DFT results

Q: What does PBEsol give for Au$_{2}$Cu$_{3}$In (P-62m, no. 189)?
A: The heat of formation is 0.00 eV per atom.

Q: What does WC give for the (001) surface of RbBS3 (P21/c) (11.2 Å film) (remark: doubtful: it includes the strain energy of another functional's geometry)?
A: The surface energy is 0.40 J/m2.

Q: What does r²SCAN give for a neutral nitrogen vacancy (V$_{N}$) (next to 6 Zr) in Zr$_{3}$TaN$_{4}$ (R-3m, no. 166) (32-atom supercell)?
A: The DOS near E$_{F}$ (about ±0.4 eV) is 0.349 states/eV per atom.

Task: estimate the HSE06 result for N substituting for S in Cu2SnSSe2 (Cm) (1 in 6).
Answer: theoretical largest gap near E$_{F}$ 0.319 eV and theoretical energy gap between occupied and unoccupied states 0.000 eV

Task: estimate the r²SCAN result for a neutral phosphorus vacancy (V$_{P}$) (site 2 of 2) in β-KP$_{2}$SbSe$_{6}$ (P2$_{1}$, no. 4) (40-atom supercell).
Answer: theoretical energy gap between occupied and unoccupied states 0.763 eV

Task: estimate the r2SCAN+D3(BJ)-ATM result for tungsten substituting for palladium (W$_{Pd}$) in MoSi2-type Ti$_{2}$Pd (I4/mmm, no. 139) (1-in-9 replacement).
Answer: DOS near E$_{F}$ (about ±0.4 eV) 0.737 states/eV per atom

Task: estimate the HISS result for the (11-20) surface of RuNi (P3m1, no. 156) (7.9 Å thick film) (remark: doubtful: it includes the strain energy of another functional's geometry).
Answer: surface energy 2.96 J/m2

Q: What does r2SCAN+rVV10 give for selenium substituting for bromine (Se$_{Br}$) in Cs$_{2}$MoBr$_{6}$ (Fm-3m, no. 225) (1-in-24 replacement)?
A: The DOS near E$_{F}$ (about ±0.4 eV) is 0.257 states/eV per atom, the spin polarization P close to the Fermi level is 98.54 %, the net μ$_{spin}$ per cell is 7 μ_B and the maximum local spin moment is 1.632 μ_B.